First-principles data

Cs2PdI2Cl4 [I4/mmm], (100) surface, 16.1 Å film by DFT-HSE06 → calculated minimum vertical band gap 2.011 eV
monoclinic In5NAsPSb2 [Pm, monoclinic] by DFT-PBEsol → ρ_calc 5.711 g/cm^3, mean nearest-neighbour distance 2.519 angstrom, a-axis length 7.319 angstrom, lattice parameter b 4.230 angstrom, unit-cell edge length c 17.77 angstrom, lattice angle β of the conventional cell 97.84 deg
tetragonal Ca3La5 [P4/mmm, tetragonal], neutral calcium-site vacancy (next to 12 Ca), 32-atom cell by WC → D(E) averaged from about 0.4 eV below to about 0.4 eV above E_F 1.540 states/eV per atom
η-AuSn4 [Ccce, orthorhombic] by r2SCAN+rVV10+SOC → D(E) averaged from about 0.2 eV below to about 0.2 eV above E_F 0.413 states/eV per atom
hexagonal Sc5Si3 [P63/mcm, hexagonal], manganese substituting for scandium (15-fold site), 1 in 20 by DFT-PBEsol → a-axis length 7.800 angstrom, unit-cell edge length c 5.727 angstrom, mean dopant-site bond length (CN = 15) 3.165 angstrom, relative variation of the volume per atom -1.463 %
hexagonal WMo3Se6Te2 [P-6m2, hexagonal], neutral selenium-site vacancy (site 3 of 3), 36-atom cell, from the pure elements by rev-vdW-DF2 (remark: doubtful: it includes the strain energy of another functional's geometry) → formation energy 3.2 eV
rhombohedral Ga7AlAs7Sb [R3m, rhombohedral], neutral aluminum self-interstitial, 48-atom cell by DFT-HSE06 → calculated maximum bandgap in the neighbourhood of the Fermi energy 0.810 eV, calculated energy gap between occupied and unoccupied states 0.000 eV
orthorhombic Hg3SSe2 [Cmc21, orthorhombic], (100) surface plane, 19.2 Å film by DFT-HSE06 → CBM depth below vacuum 5.0 eV
tetragonal Ti4IrCo [P4/mmm, tetragonal], tungsten substituting for titanium (next to 4 Co, 1 Ir and 9 Ti), 1 in 16 by optB86b-vdW → D(E) averaged from about 0.4 eV below to about 0.4 eV above E_F 0.737 states/eV per atom, spin polarization near the Fermi level 0.12 %, net spin magnetic moment per cell 0.487 μB, maximum local spin moment 0.167 μB
trigonal Ta6W6S12SbTe11 [P31m, trigonal] by r2SCAN+rVV10+SOC → D(E) averaged from about 0.4 eV below to about 0.4 eV above E_F 0.454 states/eV per atom
tetragonal Fe5AlSi4 [P4/mmm, tetragonal], (101) surface plane, 5.4 Å film by DFT-r2SCAN → calculated E_g 0.0 eV
tetragonal Ce2TeSeCl2 [P4mm, tetragonal] by GAM (remark: doubtful: it includes the strain energy of another functional's geometry) → alloy formation enthalpy from the P4/nmm parent compounds CeTeCl and CeSeCl 20.56 meV per atom
orthorhombic SrSnO2 [Pmmn, orthorhombic] by DFT-HSE06 → calculated E_g 1.8 eV
rhombohedral PtPd3In4 [R-3m, rhombohedral], neutral platinum-site vacancy, 32-atom cell by DFT-r2SCAN → D(E) averaged from about 0.4 eV below to about 0.4 eV above E_F 0.357 states/eV per atom
trigonal CaMn2I6 [P-31m, trigonal], selenium substituting for iodine, 1 in 18 by vdW-DF-C09 (remark: doubtful: it includes the strain energy of another functional's geometry) → substitution energy 1.4 eV
MgPt5Pd2 [I4/mmm] by SevenNet-0 (machine-learned potential) (remark: without LO-TO splitting) → highest-frequency Γ mode without LO–TO splitting 229 1/cm
Ta2MnFe [P4/mmm] by DFT-r2SCAN → D(E) averaged from about 0.2 eV below to about 0.2 eV above E_F 0.579 states/eV per atom, Fermi-surface average of v_F 3.702 10⁵ m/s, spin polarization near the Fermi level 59.76 %, maximum local spin moment 1.511 μB
orthorhombic La2PdAs [Cmcm, orthorhombic] by MACE-MPA-0 (machine-learned potential) → E_form -1.2 eV atom⁻¹
monoclinic Ta3Nb3AsP5 [Cm, monoclinic], neutral tantalum-site vacancy (site 1 of 3), 36-atom cell by MS-B86bl → net spin magnetic moment per cell 0.954 μB, maximum local spin moment 0.087 μB
cubic RhPtGe [F-43m, cubic] by DFT-r2SCAN → D(E) averaged from about 0.4 eV below to about 0.4 eV above E_F 0.338 states/eV per atom
LiBa3SrB3N6 [R-3m] by DFT-PBEsol → hole effective mass (harmonic mean over directions) 0.765 m_e
L12 TiPd3 by vdW-DF3-opt1 → D(E) averaged from about 0.4 eV below to about 0.4 eV above E_F 0.859 states/eV per atom
orthorhombic Zr3GaO [Cmcm, orthorhombic], (100) surface plane, 5.2 Å film by DFT-HSE06 → calculated E_g 0.0 eV
Hf6CuTe2, (10-10) film, about 13 Å thick (on the ordered crystal's own axes), with Sn for the outermost Hf by rev-vdW-DF2 → work function φ 4.4 eV
ScSe [P-6m2], (11-20) surface, 12.6 Å film by rMS-RPBEl → D(E) averaged from about 0.2 eV below to about 0.2 eV above E_F 0.795 states/eV per atom
Ag3Cu2 [P4mm], (110) surface, 6.1 Å film by DFT-PBEsol → surface formation energy 1.3 J/m2
tetragonal YTi2Rh3 [P4/mmm, tetragonal], (101) surface plane, 8.8 Å film by DFT (LDA) → D(E) averaged from about 0.2 eV below to about 0.2 eV above E_F 0.919 states/eV per atom
CuAlTe2, neutral aluminum-site vacancy in a sheet, 36-atom cell by DFT-PBEsol (remark: doubtful) → work function φ 4.7 eV
Hf3RhPd2Al3, (10-10) thin film, about 12 Å thick (on the ordered crystal's own axes) by DFT-PBEsol → a-axis length 3.537 angstrom, lattice parameter b 7.054 angstrom, mean nearest-neighbour distance 2.608 angstrom, vertical height h between the lowest and highest atoms 10.56 angstrom
orthorhombic Si7GeSn6 [Imm2, orthorhombic], neutral tin antisite on the silicon site (site 5 of 7), 28-atom cell, from the pure elements by PET-OMAD-S (machine-learned potential) → formation energy 0.0 eV
hexagonal V4N2PAs [P-6m2, hexagonal], chlorine substituting for nitrogen, 1 in 8 by DFT (LDA) → D(E) averaged from about 0.4 eV below to about 0.4 eV above E_F 0.692 states/eV per atom
monoclinic TaWB2 [Pm, monoclinic] by MACE-MPA-0 (machine-learned potential) → alloy formation enthalpy from the Cmcm parent compounds WB and TaB -26.98 meV per atom